Computed values

Calculations on Ge substituting for As (site 3 of 4) in In3GaP2As2 (R3m) (1 in 12) with GGA-PBEsol (remark: doubtful: it relaxed to a cell whose proportions differ from the given one's by over 8%) yield an energy of substitution of 1.14 eV.
With r²SCAN, we obtain for BCaSi (P6̄m2, #187) an atomic volume of 15.9 Å3/atom.
Calculations on NiGaSi2O6 (R3) with r2SCAN+rVV10 (remark: doubtful: it includes the strain energy of another functional's geometry) yield an E_form of -2.21 eV/atom.
With HSE, we obtain for an I_Se center in rock-salt scandium monoselenide (Fm3̄m, #225) (1 in 16) (remark: doubtful: it includes the strain energy of another functional's geometry) an energy of substitution of 2.75 eV.
Calculations on zinc perrhenate (P3̄m1, #164) with DFT-LDA (remark: doubtful) yield a hole effective mass mh* harmonically averaged over directions of 2.301 m_e.
With r2SCAN+D3(BJ), we obtain for Br substituting for S (site 1 of 8) in HfZr2SnS8 (P3m1) (1 in 24) (remark: doubtful: the moment doesn't fit the electron count, so bands are partly filled on this k-mesh) a net spin magnetization integrated over the cell of 0.600 μ_B and a highest spin moment of any atom of 0.050 μ_B.
Calculations on a nanosheet of MgO₄Sn₃ (C2/m, #12) (1 layer) with r²SCAN yield a CBM depth below vacuum of 2.66 eV.
Calculations on a V_Se× center (site 7 of 8) in MoNb₂Se₈W (P1, #1) (24-atom cell) with r2SCAN-L (remark: doubtful: the cells may differ in a second way, such as a distortion that only some of them made, so their differences needn't come from the stated change) yield a DOS within ~0.4 eV of EF of 0.377 states/eV per atom.
Calculations on Ba₄Ge₃O₁₂Sn (P1, #1) with SevenNet-0+D3(BJ) (machine-learned potential) yield an atomic volume of 17.6 Å3/atom.
With WC, we obtain for an In_Zn center in Ga₂Se₆Zn₃ (R3, #146) (1 in 9) (remark: doubtful: it includes the strain energy of another functional's geometry) an energy of substitution of 1.18 eV.
With MACE-MPA-0 (machine-learned potential), we obtain for AgPdSn₂ (P3̄m1, #164) a B0 of 63 GPa.
Calculations on a Ti_Pd center in B2 CuPd (Pm3̄m, #221) (1 in 16) with GGA-PBEsol yield a DOS within ~0.4 eV of EF of 0.567 states/eV per atom.